Relaxed structures from a DFT study of these cases:
- a 2-atom Mo cluster on bare hexagonal La2O3(0001)
- a single Mo adatom on bare hexagonal La2O3(0001)
- a 3-atom Mo cluster on bare hexagonal La2O3(0001)
- a 4-atom Mo cluster on bare hexagonal La2O3(0001)
- a 5-atom Mo cluster on bare hexagonal La2O3(0001)
- a 6-atom Mo cluster on bare hexagonal La2O3(0001)

They can include metastable forms and reference structures, such as a clean host or a free molecule. Learned potentials proposed many of the starting structures, and made any amorphous part.

A slab (La36Mo5O54), relaxed in r2SCAN+rVV10 with the first 45 atoms held:
95
Lattice="11.7859 0 0 -5.893 10.2069 0 0 0 28.8" pbc="T T F"
O 1.963 1.133 2
O 5.892 1.133 2
O 9.821 1.133 2
O -0.001 4.536 2
O 3.928 4.536 2
O 7.856 4.536 2
O -1.965 7.938 2
O 1.963 7.938 2
O 5.892 7.938 2
La -0.001 2.267 2.603
La 3.928 2.267 2.603
La 7.856 2.267 2.603
La -1.965 5.67 2.603
La 1.963 5.67 2.603
La 5.892 5.67 2.603
La -3.93 9.072 2.603
La -0.001 9.072 2.603
La 3.928 9.072 2.603
O 3.928 -0.001 4.106
O 7.856 -0.001 4.106
O 11.785 -0.001 4.106
O 1.963 3.401 4.106
O 5.892 3.401 4.106
O 9.821 3.401 4.106
O -0.001 6.804 4.106
O 3.928 6.804 4.106
O 7.856 6.804 4.106
La 1.963 1.133 5.585
La 5.892 1.133 5.585
La 9.821 1.133 5.585
La -0.001 4.536 5.585
La 3.928 4.536 5.585
La 7.856 4.536 5.585
La -1.965 7.938 5.585
La 1.963 7.938 5.585
La 5.892 7.938 5.585
O -0.001 2.267 6.241
O 3.928 2.267 6.241
O 7.856 2.267 6.241
O -1.965 5.67 6.241
O 1.963 5.67 6.241
O 5.892 5.67 6.241
O -3.93 9.072 6.241
O -0.001 9.072 6.241
O 3.928 9.072 6.241
O 1.973 1.132 8.049
O 9.832 1.112 8.022
O 3.933 4.528 8.048
O -0.032 4.553 8.014
O 7.882 4.561 8.007
O -1.975 7.903 8.007
O 1.987 7.94 8.022
O 5.888 7.94 7.98
O 5.863 1.149 8.118
La -0.009 2.295 8.694
La 3.876 2.297 8.681
La 7.9 2.306 8.667
La -1.96 5.666 8.729
La 1.936 5.663 8.694
La 5.918 5.69 8.684
La -3.935 9.04 8.683
La -0.012 9.015 8.668
La 3.95 9.059 8.683
O 9.793 3.316 10.107
O 1.839 3.474 10.062
O 0.06 6.87 10.107
O 6.043 3.524 10.221
O 4.048 6.821 10.234
O 7.702 6.893 10.234
O -1.996 10.014 10.221
O 5.937 10.092 10.234
O 2.006 10.182 10.221
La 5.9 1.129 11.383
La 1.883 1.076 11.637
La 3.937 4.634 11.637
La 9.828 1.091 11.693
La 0.03 4.518 11.673
La 2.003 7.952 11.694
La 7.833 4.523 11.769
La 5.892 7.938 11.769
La -1.966 7.965 11.769
O 3.829 2.324 11.915
O -1.942 5.656 12.088
O -0.019 2.259 12.212
O 1.962 5.689 12.214
O 3.936 9.067 12.328
O 7.934 2.231 12.45
O 0.069 9.023 12.45
O 5.897 5.719 12.647
O -3.97 9.043 12.648
Mo 4.296 2.055 13.923
Mo 6.663 2.476 14.155
Mo -0.778 10.001 14.155
Mo 5.729 4.398 14.31
Mo -2.91 9.849 14.31

A slab (La36Mo5O54), relaxed in r2SCAN+rVV10 with the first 45 atoms held:
95
Lattice="11.7859 0 0 -5.893 10.2069 0 0 0 28.8" pbc="T T F"
O 1.963 1.133 2
O 5.892 1.133 2
O 9.821 1.133 2
O -0.001 4.536 2
O 3.928 4.536 2
O 7.856 4.536 2
O -1.965 7.938 2
O 1.963 7.938 2
O 5.892 7.938 2
La -0.001 2.267 2.603
La 3.928 2.267 2.603
La 7.856 2.267 2.603
La -1.965 5.67 2.603
La 1.963 5.67 2.603
La 5.892 5.67 2.603
La -3.93 9.072 2.603
La -0.001 9.072 2.603
La 3.928 9.072 2.603
O 3.928 -0.001 4.106
O 7.856 -0.001 4.106
O 11.785 -0.001 4.106
O 1.963 3.401 4.106
O 5.892 3.401 4.106
O 9.821 3.401 4.106
O -0.001 6.804 4.106
O 3.928 6.804 4.106
O 7.856 6.804 4.106
La 1.963 1.133 5.585
La 5.892 1.133 5.585
La 9.821 1.133 5.585
La -0.001 4.536 5.585
La 3.928 4.536 5.585
La 7.856 4.536 5.585
La -1.965 7.938 5.585
La 1.963 7.938 5.585
La 5.892 7.938 5.585
O -0.001 2.267 6.241
O 3.928 2.267 6.241
O 7.856 2.267 6.241
O -1.965 5.67 6.241
O 1.963 5.67 6.241
O 5.892 5.67 6.241
O -3.93 9.072 6.241
O -0.001 9.072 6.241
O 3.928 9.072 6.241
O 1.957 1.124 8.004
O 5.892 1.135 8.027
O 9.827 1.125 8.007
O -0.003 4.529 8.047
O 3.925 4.535 8.037
O 7.86 4.537 8.03
O -1.981 7.943 8.041
O 1.977 7.946 8.043
O 5.894 7.948 7.999
La 0.001 2.257 8.677
La 3.913 2.255 8.675
La 7.871 2.261 8.673
La -1.958 5.677 8.706
La 1.954 5.678 8.706
La 5.894 5.687 8.673
La -3.942 9.076 8.677
La -0.004 9.062 8.696
La 3.943 9.073 8.675
O -0.002 6.835 10.045
O 3.899 0.063 10.184
O 7.883 0.079 10.196
O 1.973 3.31 10.171
O 9.792 3.314 10.183
O 4.027 6.826 10.165
O 7.756 6.814 10.178
O -5.89 10.205 10.16
O 5.895 3.378 10.289
La 3.905 4.546 11.649
La 1.918 1.107 11.673
La 5.906 1.115 11.671
La 9.862 1.104 11.663
La -0.001 4.493 11.658
La 7.879 4.55 11.679
La -1.981 7.964 11.658
La 1.981 7.961 11.656
La 5.892 7.962 11.664
O -1.933 5.69 12.096
O 1.935 5.689 12.086
O 0.001 9.057 12.154
O -0.004 2.261 12.277
O -3.931 9.066 12.259
O 3.929 9.064 12.259
O 3.8 2.207 12.504
O 5.89 5.783 12.526
O 7.994 2.18 12.558
Mo 4.627 2.74 14.297
Mo 7.122 2.803 14.301
Mo 5.85 4.712 14.283
Mo 4.325 3.98 16.364
Mo 6.191 2.999 16.639

A slab (La36Mo5O54, net moment 2 μB), relaxed in PBEsol with the first 45 atoms held:
95
Lattice="11.7859 0 0 -5.893 10.2069 0 0 0 28.8" pbc="T T F"
O 1.963 1.133 2
O 5.892 1.133 2
O 9.821 1.133 2
O -0.001 4.536 2
O 3.928 4.536 2
O 7.856 4.536 2
O -1.965 7.938 2
O 1.963 7.938 2
O 5.892 7.938 2
La -0.001 2.267 2.603
La 3.928 2.267 2.603
La 7.856 2.267 2.603
La -1.965 5.67 2.603
La 1.963 5.67 2.603
La 5.892 5.67 2.603
La -3.93 9.072 2.603
La -0.001 9.072 2.603
La 3.928 9.072 2.603
O 3.928 -0.001 4.106
O 7.856 -0.001 4.106
O 11.785 -0.001 4.106
O 1.963 3.401 4.106
O 5.892 3.401 4.106
O 9.821 3.401 4.106
O -0.001 6.804 4.106
O 3.928 6.804 4.106
O 7.856 6.804 4.106
La 1.963 1.133 5.585
La 5.892 1.133 5.585
La 9.821 1.133 5.585
La -0.001 4.536 5.585
La 3.928 4.536 5.585
La 7.856 4.536 5.585
La -1.965 7.938 5.585
La 1.963 7.938 5.585
La 5.892 7.938 5.585
O -0.001 2.267 6.241
O 3.928 2.267 6.241
O 7.856 2.267 6.241
O -1.965 5.67 6.241
O 1.963 5.67 6.241
O 5.892 5.67 6.241
O -3.93 9.072 6.241
O -0.001 9.072 6.241
O 3.928 9.072 6.241
O 1.967 1.132 7.943
O 5.863 1.085 7.954
O 9.854 1.129 8.002
O 0.018 4.509 8
O -1.937 7.987 7.956
O 1.93 7.955 7.961
O 3.936 4.536 8.058
O 7.829 4.551 8.136
O 5.896 7.931 8.063
La 0.036 2.247 8.643
La 7.816 2.17 8.627
La -1.901 5.752 8.627
La 3.926 2.224 8.66
La 1.941 5.721 8.661
La 5.841 5.698 8.662
La -3.891 9.096 8.661
La 0.016 9.066 8.693
La 3.868 9.065 8.663
O 7.874 0.046 9.987
O -0.032 6.751 10.004
O 3.728 6.915 10.014
O 5.908 3.08 10.138
O -3.639 6.95 10.141
O 0.184 0.076 10.249
O 3.71 0.128 10.242
O 1.989 3.214 10.246
O -1.859 3.343 10.219
La 7.931 4.494 11.194
La 3.803 4.522 11.52
O 5.862 5.692 11.532
La 5.843 8.06 11.517
La 9.899 1.18 11.628
La 0.003 4.456 11.626
La 1.968 7.934 11.612
La 1.968 1.134 11.747
La 5.873 1.188 11.73
La -2.02 7.928 11.728
O 0 9.073 12
O 1.896 5.664 12.068
O 3.897 9.139 12.053
O 0.019 2.26 12.335
O 7.937 2.209 12.39
O -1.881 5.629 12.395
O 3.94 2.348 12.613
O -3.991 9.024 12.613
Mo 6.215 5.497 13.544
Mo 7.134 3.253 13.986
Mo -3.167 5.811 13.997
Mo 5.012 3.23 14.186
Mo -4.216 7.661 14.189

A slab (La36Mo5O54, net moment 2 μB), relaxed in rev-vdW-DF2 with the first 45 atoms held:
95
Lattice="11.7859 0 0 -5.893 10.2069 0 0 0 28.8" pbc="T T F"
O 1.963 1.133 2
O 5.892 1.133 2
O 9.821 1.133 2
O -0.001 4.536 2
O 3.928 4.536 2
O 7.856 4.536 2
O -1.965 7.938 2
O 1.963 7.938 2
O 5.892 7.938 2
La -0.001 2.267 2.603
La 3.928 2.267 2.603
La 7.856 2.267 2.603
La -1.965 5.67 2.603
La 1.963 5.67 2.603
La 5.892 5.67 2.603
La -3.93 9.072 2.603
La -0.001 9.072 2.603
La 3.928 9.072 2.603
O 3.928 -0.001 4.106
O 7.856 -0.001 4.106
O 11.785 -0.001 4.106
O 1.963 3.401 4.106
O 5.892 3.401 4.106
O 9.821 3.401 4.106
O -0.001 6.804 4.106
O 3.928 6.804 4.106
O 7.856 6.804 4.106
La 1.963 1.133 5.585
La 5.892 1.133 5.585
La 9.821 1.133 5.585
La -0.001 4.536 5.585
La 3.928 4.536 5.585
La 7.856 4.536 5.585
La -1.965 7.938 5.585
La 1.963 7.938 5.585
La 5.892 7.938 5.585
O -0.001 2.267 6.241
O 3.928 2.267 6.241
O 7.856 2.267 6.241
O -1.965 5.67 6.241
O 1.963 5.67 6.241
O 5.892 5.67 6.241
O -3.93 9.072 6.241
O -0.001 9.072 6.241
O 3.928 9.072 6.241
O 1.969 1.131 7.983
O 5.867 1.09 7.994
O 9.849 1.129 8.037
O 0.017 4.515 8.036
O -1.94 7.981 7.994
O 1.931 7.956 7.996
O 3.935 4.535 8.087
O 5.896 7.932 8.085
O 7.833 4.549 8.162
La 0.033 2.249 8.692
La 3.926 2.228 8.706
La 7.824 2.181 8.671
La -1.908 5.741 8.672
La 1.946 5.718 8.706
La 5.843 5.699 8.708
La -3.897 9.093 8.707
La 0.011 9.065 8.737
La 3.876 9.062 8.706
O 7.872 0.043 10.093
O -0.032 6.768 10.095
O 3.745 6.91 10.082
O 5.901 3.112 10.218
O -3.679 6.943 10.218
O 0.163 0.068 10.307
O 3.743 0.102 10.312
O 1.982 3.229 10.305
O -1.868 3.346 10.276
La 7.915 4.5 11.319
La 3.813 4.513 11.635
La 5.855 8.049 11.637
La 9.89 1.167 11.733
La 0.004 4.46 11.733
O 5.853 5.693 11.688
La 1.966 7.937 11.727
La 1.97 1.13 11.846
La 5.876 1.179 11.834
La -2.012 7.935 11.829
O 1.899 5.664 12.207
O -0.001 9.073 12.182
O 3.902 9.131 12.208
O 7.934 2.217 12.507
O 0.022 2.256 12.457
O -1.892 5.627 12.504
O 3.932 2.332 12.718
O -3.978 9.035 12.722
Mo 6.212 5.502 13.721
Mo 7.133 3.236 14.15
Mo -3.151 5.819 14.159
Mo 4.999 3.225 14.346
Mo -4.2 7.682 14.353

A slab (La36Mo5O54), relaxed in PBEsol with the first 45 atoms held:
95
Lattice="11.7859 0 0 -5.893 10.2069 0 0 0 28.8" pbc="T T F"
O 1.963 1.133 2
O 5.892 1.133 2
O 9.821 1.133 2
O -0.001 4.536 2
O 3.928 4.536 2
O 7.856 4.536 2
O -1.965 7.938 2
O 1.963 7.938 2
O 5.892 7.938 2
La -0.001 2.267 2.603
La 3.928 2.267 2.603
La 7.856 2.267 2.603
La -1.965 5.67 2.603
La 1.963 5.67 2.603
La 5.892 5.67 2.603
La -3.93 9.072 2.603
La -0.001 9.072 2.603
La 3.928 9.072 2.603
O 3.928 -0.001 4.106
O 7.856 -0.001 4.106
O 11.785 -0.001 4.106
O 1.963 3.401 4.106
O 5.892 3.401 4.106
O 9.821 3.401 4.106
O -0.001 6.804 4.106
O 3.928 6.804 4.106
O 7.856 6.804 4.106
La 1.963 1.133 5.585
La 5.892 1.133 5.585
La 9.821 1.133 5.585
La -0.001 4.536 5.585
La 3.928 4.536 5.585
La 7.856 4.536 5.585
La -1.965 7.938 5.585
La 1.963 7.938 5.585
La 5.892 7.938 5.585
O -0.001 2.267 6.241
O 3.928 2.267 6.241
O 7.856 2.267 6.241
O -1.965 5.67 6.241
O 1.963 5.67 6.241
O 5.892 5.67 6.241
O -3.93 9.072 6.241
O -0.001 9.072 6.241
O 3.928 9.072 6.241
O 1.957 1.121 7.974
O 5.893 1.139 7.994
O 9.825 1.121 7.978
O 0 4.531 8.026
O 3.922 4.533 8.005
O 7.862 4.536 8.003
O -1.986 7.943 8.017
O 1.982 7.948 8.016
O 5.891 7.95 7.966
La -0.001 2.253 8.64
La 3.913 2.253 8.639
La 7.874 2.26 8.636
La 5.89 5.691 8.638
La -3.948 9.075 8.641
La 3.946 9.071 8.64
La -1.956 5.678 8.671
La 1.958 5.681 8.671
La -0.004 9.063 8.656
O 0.002 6.857 9.971
O 0.003 0.002 10.098
O 3.904 0.071 10.132
O 7.867 0.09 10.143
O 1.983 3.29 10.124
O 9.811 3.293 10.119
O 4.046 6.816 10.1
O 7.727 6.82 10.12
O 5.873 3.367 10.253
La 1.917 1.109 11.588
La 5.915 1.121 11.597
La 9.865 1.103 11.577
La -0.005 4.481 11.562
La 3.904 4.537 11.582
La 7.869 4.555 11.599
La -1.98 7.974 11.562
La 1.971 7.964 11.563
La 5.892 7.955 11.576
O -1.932 5.693 11.963
O 1.93 5.687 11.966
O -0.001 9.06 12.074
O 3.921 9.059 12.136
O -0.004 2.261 12.184
O -3.928 9.064 12.153
O 3.786 2.195 12.451
O 8 2.177 12.463
O 5.888 5.787 12.453
Mo 4.641 2.733 14.205
Mo 7.159 2.825 14.197
Mo 5.877 4.708 14.178
Mo 4.326 3.908 16.247
Mo 6.212 2.923 16.496

A slab (La36Mo5O54), relaxed in rev-vdW-DF2 with the first 45 atoms held:
95
Lattice="11.7859 0 0 -5.893 10.2069 0 0 0 28.8" pbc="T T F"
O 1.963 1.133 2
O 5.892 1.133 2
O 9.821 1.133 2
O -0.001 4.536 2
O 3.928 4.536 2
O 7.856 4.536 2
O -1.965 7.938 2
O 1.963 7.938 2
O 5.892 7.938 2
La -0.001 2.267 2.603
La 3.928 2.267 2.603
La 7.856 2.267 2.603
La -1.965 5.67 2.603
La 1.963 5.67 2.603
La 5.892 5.67 2.603
La -3.93 9.072 2.603
La -0.001 9.072 2.603
La 3.928 9.072 2.603
O 3.928 -0.001 4.106
O 7.856 -0.001 4.106
O 11.785 -0.001 4.106
O 1.963 3.401 4.106
O 5.892 3.401 4.106
O 9.821 3.401 4.106
O -0.001 6.804 4.106
O 3.928 6.804 4.106
O 7.856 6.804 4.106
La 1.963 1.133 5.585
La 5.892 1.133 5.585
La 9.821 1.133 5.585
La -0.001 4.536 5.585
La 3.928 4.536 5.585
La 7.856 4.536 5.585
La -1.965 7.938 5.585
La 1.963 7.938 5.585
La 5.892 7.938 5.585
O -0.001 2.267 6.241
O 3.928 2.267 6.241
O 7.856 2.267 6.241
O -1.965 5.67 6.241
O 1.963 5.67 6.241
O 5.892 5.67 6.241
O -3.93 9.072 6.241
O -0.001 9.072 6.241
O 3.928 9.072 6.241
O 1.958 1.124 8.012
O 5.892 1.139 8.034
O 9.825 1.123 8.015
O 3.925 4.533 8.044
O 7.86 4.536 8.04
O -1.98 7.94 8.045
O 1.977 7.945 8.044
O 5.891 7.947 8.004
O -0.002 4.534 8.054
La -0.001 2.26 8.685
La 3.912 2.254 8.686
La 7.873 2.26 8.684
La -1.958 5.676 8.716
La 1.958 5.68 8.714
La 5.892 5.69 8.685
La -3.94 9.073 8.685
La -0.003 9.063 8.703
La 3.94 9.07 8.685
O 0.005 6.849 10.074
O 3.901 0.052 10.205
O 7.871 0.075 10.215
O 1.972 3.308 10.198
O 9.813 3.305 10.197
O 4.025 6.822 10.18
O 7.749 6.828 10.195
O -5.888 10.205 10.185
O 5.879 3.369 10.33
La 1.911 1.105 11.7
La 5.913 1.125 11.708
La 9.865 1.102 11.691
La -0.001 4.49 11.692
La 3.905 4.538 11.69
La 7.872 4.551 11.715
La -1.979 7.971 11.691
La 1.971 7.96 11.694
La 5.892 7.961 11.69
O -1.935 5.691 12.136
O 1.937 5.685 12.144
O -0.001 9.068 12.229
O -0.005 2.26 12.33
O -3.932 9.065 12.313
O 3.925 9.061 12.295
O 3.79 2.192 12.557
O 7.995 2.179 12.583
O 5.887 5.785 12.567
Mo 7.151 2.82 14.347
Mo 5.863 4.711 14.323
Mo 4.62 2.731 14.352
Mo 4.287 3.906 16.412
Mo 6.18 2.913 16.667

A slab (La36Mo6O54), relaxed in r2SCAN+rVV10 with the first 45 atoms held:
96
Lattice="11.7859 0 0 -5.893 10.2069 0 0 0 28.8" pbc="T T F"
O 1.963 1.133 2
O 5.892 1.133 2
O 9.821 1.133 2
O -0.001 4.536 2
O 3.928 4.536 2
O 7.856 4.536 2
O -1.965 7.938 2
O 1.963 7.938 2
O 5.892 7.938 2
La -0.001 2.267 2.603
La 3.928 2.267 2.603
La 7.856 2.267 2.603
La -1.965 5.67 2.603
La 1.963 5.67 2.603
La 5.892 5.67 2.603
La -3.93 9.072 2.603
La -0.001 9.072 2.603
La 3.928 9.072 2.603
O 3.928 -0.001 4.106
O 7.856 -0.001 4.106
O 11.785 -0.001 4.106
O 1.963 3.401 4.106
O 5.892 3.401 4.106
O 9.821 3.401 4.106
O -0.001 6.804 4.106
O 3.928 6.804 4.106
O 7.856 6.804 4.106
La 1.963 1.133 5.585
La 5.892 1.133 5.585
La 9.821 1.133 5.585
La -0.001 4.536 5.585
La 3.928 4.536 5.585
La 7.856 4.536 5.585
La -1.965 7.938 5.585
La 1.963 7.938 5.585
La 5.892 7.938 5.585
O -0.001 2.267 6.241
O 3.928 2.267 6.241
O 7.856 2.267 6.241
O -1.965 5.67 6.241
O 1.963 5.67 6.241
O 5.892 5.67 6.241
O -3.93 9.072 6.241
O -0.001 9.072 6.241
O 3.928 9.072 6.241
O 1.962 1.133 7.98
O 5.904 1.054 7.993
O 9.845 1.151 7.993
O 0.023 4.525 8.035
O -1.936 7.99 7.963
O 1.902 7.961 7.991
O 5.907 7.932 8.109
O 3.918 4.55 8.202
O 7.828 4.522 8.155
La 3.946 2.189 8.706
La 7.846 2.176 8.683
La 0.017 2.255 8.706
La -1.923 5.736 8.676
La 5.881 5.688 8.704
La 1.899 5.753 8.723
La -0.019 9.039 8.75
La -3.871 9.104 8.668
La 3.874 9.095 8.676
O -0.16 6.774 10.058
O 5.943 2.925 10.219
O -3.627 7.025 10.176
O 3.667 7.107 10.154
O 8.091 0.026 10.259
O -0.006 0.06 10.292
O 3.767 0.085 10.255
O 1.981 3.155 10.29
O -1.841 3.347 10.29
O 5.839 5.618 11.27
La 7.897 4.403 11.367
La 5.976 8.005 11.389
La 3.736 4.527 11.47
La 9.927 1.062 11.843
La -0.094 4.451 11.777
La -1.987 7.917 11.783
La 2.087 7.96 11.816
La 2.003 1.186 11.856
La 5.909 1.191 11.872
O 1.828 5.658 12.042
O 0.028 9.063 12.126
O 0.035 2.256 12.468
O -1.945 5.639 12.622
O 7.981 2.153 12.659
O 3.943 2.386 12.694
O -3.9 9.141 12.667
O 4.043 9.052 12.692
Mo 5.847 5.624 13.437
Mo 8.267 5.698 13.95
Mo 7.274 3.35 14.183
Mo 5.058 3.461 14.212
Mo 5.037 7.788 14.177
Mo -4.514 7.92 14.254

A slab (La36Mo6O54), relaxed in r2SCAN+rVV10 with the first 45 atoms held:
96
Lattice="11.7859 0 0 -5.893 10.2069 0 0 0 28.8" pbc="T T F"
O 1.963 1.133 2
O 5.892 1.133 2
O 9.821 1.133 2
O -0.001 4.536 2
O 3.928 4.536 2
O 7.856 4.536 2
O -1.965 7.938 2
O 1.963 7.938 2
O 5.892 7.938 2
La -0.001 2.267 2.603
La 3.928 2.267 2.603
La 7.856 2.267 2.603
La -1.965 5.67 2.603
La 1.963 5.67 2.603
La 5.892 5.67 2.603
La -3.93 9.072 2.603
La -0.001 9.072 2.603
La 3.928 9.072 2.603
O 3.928 -0.001 4.106
O 7.856 -0.001 4.106
O 11.785 -0.001 4.106
O 1.963 3.401 4.106
O 5.892 3.401 4.106
O 9.821 3.401 4.106
O -0.001 6.804 4.106
O 3.928 6.804 4.106
O 7.856 6.804 4.106
La 1.963 1.133 5.585
La 5.892 1.133 5.585
La 9.821 1.133 5.585
La -0.001 4.536 5.585
La 3.928 4.536 5.585
La 7.856 4.536 5.585
La -1.965 7.938 5.585
La 1.963 7.938 5.585
La 5.892 7.938 5.585
O -0.001 2.267 6.241
O 3.928 2.267 6.241
O 7.856 2.267 6.241
O -1.965 5.67 6.241
O 1.963 5.67 6.241
O 5.892 5.67 6.241
O -3.93 9.072 6.241
O -0.001 9.072 6.241
O 3.928 9.072 6.241
O 1.979 1.143 8.045
O 5.888 1.141 8.005
O 9.815 1.133 8.039
O -0.005 4.538 8.024
O 3.934 4.529 8.004
O 7.846 4.53 8.015
O -1.964 7.933 8.023
O 1.965 7.94 8.029
O 5.889 7.932 8.039
La -0.002 2.267 8.699
La 3.939 2.273 8.673
La 7.853 2.263 8.673
La -1.978 5.662 8.676
La 1.974 5.662 8.675
La 5.887 5.668 8.673
La -3.93 9.071 8.699
La -0.001 9.084 8.675
La 3.933 9.074 8.703
O 0.028 0.013 10.079
O 5.888 3.398 10.156
O 9.791 3.438 10.163
O 1.992 3.49 10.184
O 3.886 6.733 10.163
O 7.877 6.761 10.166
O -1.879 10.187 10.184
O 1.882 10.205 10.164
O -0.018 6.794 10.282
La 7.784 4.493 11.628
La 1.975 1.138 11.653
La 5.886 1.169 11.658
La 9.808 1.159 11.663
La 0.004 4.528 11.698
La 3.954 4.512 11.658
La -1.971 7.944 11.697
La 5.908 7.915 11.662
La 1.991 7.954 11.673
O 3.97 9.096 12.105
O 0.007 2.255 12.168
O 3.919 2.261 12.247
O 7.85 2.26 12.247
O 5.884 5.667 12.244
O -3.936 9.084 12.172
O -2.134 5.569 12.487
O 2.111 5.626 12.534
O 0.034 9.22 12.533
Mo 1.187 6.179 14.266
Mo 0.051 8.143 14.265
Mo -1.427 5.979 14.365
Mo -0.101 5.139 16.16
Mo -1.494 7.548 16.158
Mo 0.633 7.17 16.827

A slab (La36Mo6O54), relaxed in PBEsol with the first 45 atoms held:
96
Lattice="11.7859 0 0 -5.893 10.2069 0 0 0 28.8" pbc="T T F"
O 1.963 1.133 2
O 5.892 1.133 2
O 9.821 1.133 2
O -0.001 4.536 2
O 3.928 4.536 2
O 7.856 4.536 2
O -1.965 7.938 2
O 1.963 7.938 2
O 5.892 7.938 2
La -0.001 2.267 2.603
La 3.928 2.267 2.603
La 7.856 2.267 2.603
La -1.965 5.67 2.603
La 1.963 5.67 2.603
La 5.892 5.67 2.603
La -3.93 9.072 2.603
La -0.001 9.072 2.603
La 3.928 9.072 2.603
O 3.928 -0.001 4.106
O 7.856 -0.001 4.106
O 11.785 -0.001 4.106
O 1.963 3.401 4.106
O 5.892 3.401 4.106
O 9.821 3.401 4.106
O -0.001 6.804 4.106
O 3.928 6.804 4.106
O 7.856 6.804 4.106
La 1.963 1.133 5.585
La 5.892 1.133 5.585
La 9.821 1.133 5.585
La -0.001 4.536 5.585
La 3.928 4.536 5.585
La 7.856 4.536 5.585
La -1.965 7.938 5.585
La 1.963 7.938 5.585
La 5.892 7.938 5.585
O -0.001 2.267 6.241
O 3.928 2.267 6.241
O 7.856 2.267 6.241
O -1.965 5.67 6.241
O 1.963 5.67 6.241
O 5.892 5.67 6.241
O -3.93 9.072 6.241
O -0.001 9.072 6.241
O 3.928 9.072 6.241
O -1.94 7.995 7.929
O 5.909 1.043 7.969
O 1.968 1.143 7.953
O 9.848 1.149 7.96
O 0.016 4.526 8.007
O 1.899 7.965 7.966
O 7.833 4.511 8.129
O 5.912 7.937 8.09
O 3.913 4.548 8.195
La 7.853 2.163 8.649
La -1.924 5.748 8.648
La 5.884 5.683 8.646
La -3.864 9.119 8.636
La 3.955 2.182 8.678
La 0.016 2.256 8.678
La 1.876 5.763 8.69
La -0.028 9.02 8.713
La 3.876 9.097 8.652
O -0.18 6.781 9.962
O -3.592 7.089 10.139
O 3.628 7.127 10.137
O 3.74 0.106 10.212
O 5.99 2.862 10.178
O 8.192 0.004 10.263
O -0.009 0.092 10.257
O 1.991 3.15 10.253
O -1.815 3.32 10.275
O 5.84 5.609 11.108
La 7.912 4.364 11.281
La 5.971 8.02 11.284
La 3.684 4.562 11.37
La -0.141 4.447 11.743
La -2.018 7.935 11.732
La 9.953 1.042 11.799
La 2.013 1.223 11.798
La 5.909 1.206 11.835
La 2.116 7.968 11.773
O 1.779 5.676 11.941
O 0.028 9.058 12.014
O 0.033 2.27 12.413
O 7.988 2.103 12.629
O 3.971 2.456 12.646
O -2.011 5.629 12.575
O -3.892 9.231 12.649
O 4.162 8.979 12.692
Mo 5.819 5.643 13.224
Mo 8.198 5.677 13.887
Mo 7.241 3.4 14.016
Mo 7.158 7.928 14.033
Mo 5.011 3.576 14.112
Mo 4.966 7.702 14.17

A slab (La36Mo6O54), relaxed in rev-vdW-DF2 with the first 45 atoms held:
96
Lattice="11.7859 0 0 -5.893 10.2069 0 0 0 28.8" pbc="T T F"
O 1.963 1.133 2
O 5.892 1.133 2
O 9.821 1.133 2
O -0.001 4.536 2
O 3.928 4.536 2
O 7.856 4.536 2
O -1.965 7.938 2
O 1.963 7.938 2
O 5.892 7.938 2
La -0.001 2.267 2.603
La 3.928 2.267 2.603
La 7.856 2.267 2.603
La -1.965 5.67 2.603
La 1.963 5.67 2.603
La 5.892 5.67 2.603
La -3.93 9.072 2.603
La -0.001 9.072 2.603
La 3.928 9.072 2.603
O 3.928 -0.001 4.106
O 7.856 -0.001 4.106
O 11.785 -0.001 4.106
O 1.963 3.401 4.106
O 5.892 3.401 4.106
O 9.821 3.401 4.106
O -0.001 6.804 4.106
O 3.928 6.804 4.106
O 7.856 6.804 4.106
La 1.963 1.133 5.585
La 5.892 1.133 5.585
La 9.821 1.133 5.585
La -0.001 4.536 5.585
La 3.928 4.536 5.585
La 7.856 4.536 5.585
La -1.965 7.938 5.585
La 1.963 7.938 5.585
La 5.892 7.938 5.585
O -0.001 2.267 6.241
O 3.928 2.267 6.241
O 7.856 2.267 6.241
O -1.965 5.67 6.241
O 1.963 5.67 6.241
O 5.892 5.67 6.241
O -3.93 9.072 6.241
O -0.001 9.072 6.241
O 3.928 9.072 6.241
O 5.906 1.05 8
O 1.968 1.142 7.991
O 9.847 1.144 7.999
O 0.013 4.528 8.039
O -1.935 7.991 7.966
O 1.899 7.962 7.996
O 5.908 7.936 8.129
O 3.914 4.55 8.213
O 7.833 4.517 8.167
La 3.956 2.188 8.718
La 7.852 2.167 8.696
La 0.015 2.258 8.721
La -1.928 5.742 8.692
La 5.883 5.682 8.701
La 1.887 5.752 8.726
La -3.864 9.114 8.679
La 3.869 9.091 8.695
La -0.022 9.036 8.762
O -0.179 6.771 10.084
O 5.964 2.896 10.241
O -3.606 7.068 10.208
O 3.62 7.105 10.197
O 8.124 0.012 10.3
O 0.009 0.088 10.32
O 3.783 0.088 10.274
O 1.97 3.181 10.308
O -1.834 3.323 10.328
O 5.837 5.618 11.226
La 7.897 4.38 11.386
La 5.979 8.017 11.393
La 3.703 4.553 11.474
La -0.128 4.467 11.831
La -2.003 7.931 11.825
La 9.941 1.052 11.882
La 2 1.222 11.884
La 5.902 1.194 11.916
La 2.102 7.955 11.878
O 1.8 5.666 12.118
O 0.029 9.056 12.187
O 0.026 2.27 12.524
O 7.983 2.104 12.725
O 3.959 2.44 12.739
O -2.005 5.633 12.687
O -3.896 9.234 12.744
O 4.147 8.997 12.767
Mo 5.8 5.649 13.393
Mo 8.203 5.684 14.018
Mo 7.238 3.385 14.161
Mo 7.158 7.954 14.188
Mo 5 3.555 14.256
Mo 4.958 7.738 14.312
